Simulation summary

formula; symmetry; theory; result; expt.
LiCm2HO3; Immm, #71; DFT-r2SCAN; "density-of-states mass of conduction electrons 0.98 m_e; effective DOS Nc (T = 300 K) 2.4e+19 per cm³; E(next same-spin CB) − E(lowest CB) 0.81 eV; effective mass of a hole (m*h) 1.6 m_e; m*_DOS,h 3.6 m_e; effective density of states for holes at T = 300 K 1.7e+20 per cm³"; -
PtCs2Br2Cl4; I4/mmm, #139; r2SCAN+rVV10; "density-of-states mass of conduction electrons 0.72 m_e; effective DOS Nc (T = 300 K) 1.5e+19 per cm³; spacing of the two lowest CBs 0.80 eV; effective mass of a hole (m*h) 3.1 m_e; m*_DOS,h 7.3 m_e; effective density of states for holes at T = 300 K 5e+20 per cm³"; -
Ba2Mn2As2O; C2/m; DFT-r2SCAN; "density-of-states mass of conduction electrons 0.80 m_e; effective DOS Nc (T = 300 K) 1.8e+19 per cm³; E(next same-spin CB) − E(lowest CB) 0.60 eV; effective mass of a hole (m*h) 0.69 m_e; m*_DOS,h 1.7 m_e; effective density of states for holes at T = 300 K 5.4e+19 per cm³"; -
In2Mg2TlCl7; C2/m, #12; r2SCAN+rVV10; "density-of-states mass of conduction electrons 1.1 m_e; effective DOS Nc (T = 300 K) 2.8e+19 per cm³; spacing of the two lowest CBs 0.13 eV; effective mass of a hole (m*h) 1.6 m_e; m*_DOS,h 3.3 m_e; effective density of states for holes at T = 300 K 1.5e+20 per cm³"; -
Na2Cu(SeO4)2; P-1; DFT-r2SCAN; "density-of-states mass of conduction electrons 8.9 m_e; effective DOS Nc (T = 300 K) 6.7e+20 per cm³; E(next same-spin CB) − E(lowest CB) 2.32 eV; energy separation to the opposite-spin conduction band minimum 1.64 eV; effective mass of a hole (m*h) 13 m_e; m*_DOS,h 8.2 m_e"; -
Cd5O6H2; P-3m1, #164; r2SCAN+rVV10; "density-of-states mass of conduction electrons 0.22 m_e; effective DOS Nc (T = 300 K) 2.6e+18 per cm³; spacing of the two lowest CBs 1.17 eV; effective mass of a hole (m*h) 1.7 m_e; m*_DOS,h 6.8 m_e; effective density of states for holes at T = 300 K 4.5e+20 per cm³"; -
TaHfCrO6; P42nm, #102; r2SCAN+U; "density-of-states mass of conduction electrons 1.4 m_e; effective DOS Nc (T = 300 K) 4.2e+19 per cm³; E(next same-spin CB) − E(lowest CB) 0.32 eV; effective mass of a hole (m*h) 7.0 m_e; m*_DOS,h 10 m_e; effective density of states for holes at T = 300 K 8.3e+20 per cm³"; -
Mg2NaRbAs2; P4mm, #99; r2SCAN+rVV10; "density-of-states mass of conduction electrons 0.17 m_e; effective DOS Nc (T = 300 K) 1.8e+18 per cm³; spacing of the two lowest CBs 1.13 eV; effective mass of a hole (m*h) 0.79 m_e; m*_DOS,h 3.4 m_e; effective density of states for holes at T = 300 K 1.6e+20 per cm³"; -
SnBa2Te4; P21/c, #14; r2SCAN+rVV10; "density-of-states mass of conduction electrons 0.76 m_e; effective DOS Nc (T = 300 K) 1.7e+19 per cm³; spacing of the two lowest CBs 0.07 eV; effective mass of a hole (m*h) 0.54 m_e; m*_DOS,h 0.77 m_e; effective density of states for holes at T = 300 K 1.7e+19 per cm³"; -
VPbTlBr6; P312, #149; r2SCAN+U+rVV10; "density-of-states mass of conduction electrons 4.7 m_e; effective DOS Nc (T = 300 K) 2.5e+20 per cm³; E(next same-spin CB) − E(lowest CB) 1.06 eV; energy separation to the opposite-spin conduction band minimum 1.34 eV; effective mass of a hole (m*h) 3.5 m_e; m*_DOS,h 4.9 m_e"; -
AlTlRb2F6; Fm-3m, #225; DFT-r2SCAN; "density-of-states mass of conduction electrons 4.8 m_e; effective DOS Nc (T = 300 K) 2.7e+20 per cm³; spacing of the two lowest CBs 0.63 eV; effective mass of a hole (m*h) 4.3 m_e; m*_DOS,h 15 m_e; effective density of states for holes at T = 300 K 1.4e+21 per cm³"; -
Al2AuAgTe4; I-4, #82; r2SCAN+rVV10; "density-of-states mass of conduction electrons 0.12 m_e; effective DOS Nc (T = 300 K) 9.9e+17 per cm³; spacing of the two lowest CBs 0.80 eV; effective mass of a hole (m*h) 0.49 m_e; m*_DOS,h 0.52 m_e; effective density of states for holes at T = 300 K 9.4e+18 per cm³"; -
C4H18B10N2; C2/c, #15; r2SCAN+rVV10; "density-of-states mass of conduction electrons 11 m_e; effective DOS Nc (T = 300 K) 9.3e+20 per cm³; spacing of the two lowest CBs 0.01 eV; effective mass of a hole (m*h) 3.3 m_e; m*_DOS,h 5.1 m_e; effective density of states for holes at T = 300 K 2.9e+20 per cm³"; -
Cs4H2S; I-42d, #122; r2SCAN+rVV10; "density-of-states mass of conduction electrons 1.5 m_e; effective DOS Nc (T = 300 K) 4.5e+19 per cm³; spacing of the two lowest CBs 0.40 eV; effective mass of a hole (m*h) 2.6 m_e; m*_DOS,h 2.2 m_e; effective density of states for holes at T = 300 K 8.4e+19 per cm³"; -
RhNa2O2F; P-3m1, #164; DFT-r2SCAN; "density-of-states mass of conduction electrons 6.7 m_e; effective DOS Nc (T = 300 K) 4.3e+20 per cm³; spacing of the two lowest CBs 0.22 eV; effective mass of a hole (m*h) 9.2 m_e; m*_DOS,h 19 m_e; effective density of states for holes at T = 300 K 2e+21 per cm³"; -
NiSeS; P213, #198; DFT-r2SCAN; "density-of-states mass of conduction electrons 6.1 m_e; effective DOS Nc (T = 300 K) 3.8e+20 per cm³; E(next same-spin CB) − E(lowest CB) 0.00 eV; effective mass of a hole (m*h) 1.3 m_e; m*_DOS,h 2.0 m_e; effective density of states for holes at T = 300 K 6.9e+19 per cm³"; -
BiRb; P21/c, #14; r2SCAN+rVV10; "density-of-states mass of conduction electrons 1.1 m_e; effective DOS Nc (T = 300 K) 2.9e+19 per cm³; spacing of the two lowest CBs 0.02 eV; effective mass of a hole (m*h) 1.6 m_e; m*_DOS,h 2.6 m_e; effective density of states for holes at T = 300 K 1e+20 per cm³"; -
SnCr3Na3O8; R-3m, #166; r2SCAN+U; "density-of-states mass of conduction electrons 3.6 m_e; effective DOS Nc (T = 300 K) 1.7e+20 per cm³; E(next same-spin CB) − E(lowest CB) 0.13 eV; effective mass of a hole (m*h) 7.5 m_e; m*_DOS,h 5.2 m_e; effective density of states for holes at T = 300 K 2.9e+20 per cm³"; -
strontium zinc silicate; P-421m, #113; DFT-r2SCAN; "density-of-states mass of conduction electrons 0.45 m_e; effective DOS Nc (T = 300 K) 7.6e+18 per cm³; spacing of the two lowest CBs 1.86 eV; effective mass of a hole (m*h) 2.8 m_e; m*_DOS,h 2.8 m_e; effective density of states for holes at T = 300 K 1.2e+20 per cm³"; -
VNbF6; Fm-3m, #225; r2SCAN+U; "density-of-states mass of conduction electrons 19 m_e; effective DOS Nc (T = 300 K) 2.1e+21 per cm³; E(next same-spin CB) − E(lowest CB) 0.00 eV; effective mass of a hole (m*h) 7.5 m_e; m*_DOS,h 8.5 m_e; effective density of states for holes at T = 300 K 6.3e+20 per cm³"; -
Re2KCsO8; R-3m, #166; DFT-r2SCAN; "density-of-states mass of conduction electrons 13 m_e; effective DOS Nc (T = 300 K) 1.1e+21 per cm³; spacing of the two lowest CBs 0.00 eV; effective mass of a hole (m*h) 5.5 m_e; m*_DOS,h 11 m_e; effective density of states for holes at T = 300 K 9.2e+20 per cm³"; -
PdCoLiO4; Imma, #74; r2SCAN+U; "density-of-states mass of conduction electrons 1.0 m_e; effective DOS Nc (T = 300 K) 2.7e+19 per cm³; spacing of the two lowest CBs 0.00 eV; effective mass of a hole (m*h) 4.5 m_e; m*_DOS,h 12 m_e; effective density of states for holes at T = 300 K 9.9e+20 per cm³"; -
Sn3SrBr8; R-3m, #166; r2SCAN+rVV10; "density-of-states mass of conduction electrons 1.1 m_e; effective DOS Nc (T = 300 K) 2.8e+19 per cm³; spacing of the two lowest CBs 0.55 eV; effective mass of a hole (m*h) 1.2 m_e; m*_DOS,h 3.1 m_e; effective density of states for holes at T = 300 K 1.4e+20 per cm³"; -
Be2Y2SiO7; P-421m, #113; DFT-r2SCAN; "density-of-states mass of conduction electrons 0.75 m_e; effective DOS Nc (T = 300 K) 1.6e+19 per cm³; spacing of the two lowest CBs 0.38 eV; effective mass of a hole (m*h) 6.9 m_e; m*_DOS,h 12 m_e; effective density of states for holes at T = 300 K 9.9e+20 per cm³"; -
AlScSr2O5; Ima2, #46; DFT-r2SCAN; "density-of-states mass of conduction electrons 0.56 m_e; effective DOS Nc (T = 300 K) 1e+19 per cm³; spacing of the two lowest CBs 0.60 eV; effective mass of a hole (m*h) 0.99 m_e; m*_DOS,h 2.3 m_e; effective density of states for holes at T = 300 K 8.6e+19 per cm³"; -
ZrCu4Se4; I-42m, #121; DFT-r2SCAN; "density-of-states mass of conduction electrons 0.84 m_e; effective DOS Nc (T = 300 K) 1.9e+19 per cm³; spacing of the two lowest CBs 0.35 eV; effective mass of a hole (m*h) 1.5 m_e; m*_DOS,h 3.1 m_e; effective density of states for holes at T = 300 K 1.4e+20 per cm³"; -
SnIn2CaO6; R3, #146; DFT-r2SCAN; "density-of-states mass of conduction electrons 0.27 m_e; effective DOS Nc (T = 300 K) 3.5e+18 per cm³; spacing of the two lowest CBs 4.28 eV; effective mass of a hole (m*h) 6.1 m_e; m*_DOS,h 16 m_e; effective density of states for holes at T = 300 K 1.6e+21 per cm³"; -
HgMgRb2F6; Fm-3m, #225; DFT-r2SCAN; "density-of-states mass of conduction electrons 0.63 m_e; effective DOS Nc (T = 300 K) 1.3e+19 per cm³; effective mass of a hole (m*h) 6.2 m_e; m*_DOS,h 21 m_e; effective density of states for holes at T = 300 K 2.4e+21 per cm³; energy separation between the two highest valence bands 0.00 eV"; -
antifluorite magnesium germanide; -; DFT-r2SCAN; "density-of-states mass of conduction electrons 0.58 m_e; effective DOS Nc (T = 300 K) 1.1e+19 per cm³; spacing of the two lowest CBs 0.51 eV; effective mass of a hole (m*h) 0.36 m_e; m*_DOS,h 1.8 m_e; effective density of states for holes at T = 300 K 6.1e+19 per cm³"; hole mass = 0.31 m_e (CaF2 type, single value for the two degenerate upper valence bands)
Bi3KO4Cl2; Amm2, #38; DFT-r2SCAN; "density-of-states mass of conduction electrons 1.2 m_e; effective DOS Nc (T = 300 K) 3.3e+19 per cm³; spacing of the two lowest CBs 0.92 eV; effective mass of a hole (m*h) 3.2 m_e; m*_DOS,h 8.2 m_e; effective density of states for holes at T = 300 K 5.9e+20 per cm³"; -
Zn2CdNaF7; Imma, #74; DFT-r2SCAN; "density-of-states mass of conduction electrons 0.51 m_e; effective DOS Nc (T = 300 K) 9e+18 per cm³; spacing of the two lowest CBs 3.03 eV; effective mass of a hole (m*h) 2.3 m_e; m*_DOS,h 3.1 m_e; effective density of states for holes at T = 300 K 1.4e+20 per cm³"; -
FrK5Br6; C2/m; r2SCAN+rVV10; "density-of-states mass of conduction electrons 0.38 m_e; effective DOS Nc (T = 300 K) 5.8e+18 per cm³; spacing of the two lowest CBs 1.76 eV; effective mass of a hole (m*h) 4.8 m_e; m*_DOS,h 5.3 m_e; effective density of states for holes at T = 300 K 3e+20 per cm³"; -